Computed values

With MVS, we obtain for CdZn<sub>5</sub>Se<sub>2</sub>Te<sub>4</sub> (P3m1) a directional harmonic mean hole mass ⟨1/m<sub>h</sub>*⟩⁻¹ of 0.462 m_0.
Calculations on Li<sub>2</sub>SrGeSe<sub>4</sub> (I-42m) (1 GPa) with SCAN yield a directional harmonic mean hole mass ⟨1/m<sub>h</sub>*⟩⁻¹ of 0.625 m_0.
With GGA-PBEsol, we obtain for Ca<sub>3</sub>HfMn<sub>2</sub>O<sub>9</sub> (P-3m1) (in the Sr<sub>3</sub>HfMn<sub>2</sub>O<sub>9</sub> lattice) (remark: doubtful) a directional harmonic mean hole mass ⟨1/m<sub>h</sub>*⟩⁻¹ of 3.170 m_0.
Calculations on CrGaSe<sub>3</sub> (P2<sub>1</sub>/m) (FM) with rev-vdW-DF2 (remark: doubtful) yield a directional harmonic mean hole mass ⟨1/m<sub>h</sub>*⟩⁻¹ of 0.732 m_0.
With TPSS, we obtain for ordered NaMgAs<sub>0.5</sub>P<sub>0.5</sub> (P-4m2) (in the Na<sub>2</sub>Cd<sub>2</sub>AsP lattice) a directional harmonic mean hole mass ⟨1/m<sub>h</sub>*⟩⁻¹ of 0.291 m_0.
Calculations on Cs2Hg2Br2I3Cl (Pm) with r2SCAN meta-GGA (remark: doubtful) yield a directional harmonic mean hole mass ⟨1/m<sub>h</sub>*⟩⁻¹ of 1.925 m_0.
With r²SCAN+D3(BJ), we obtain for CSe2 (Pa-3) a directional harmonic mean hole mass ⟨1/m<sub>h</sub>*⟩⁻¹ of 1.225 m_0, a Hill-averaged shear modulus G<sub>H</sub> of 3.32 GPa, a Young's modulus (Voigt–Reuss–Hill average) of 8.60 GPa, a c<sub>11</sub> of 10.21 GPa and a c<sub>12</sub> of 5.37 GPa.
Calculations on As<sub>4</sub>GeS<sub>8</sub> (F-43m) (4.5 GPa) with TASK yield a directional harmonic mean hole mass ⟨1/m<sub>h</sub>*⟩⁻¹ of 0.607 m_0 and a median energy of optical excitations of 4.402 eV.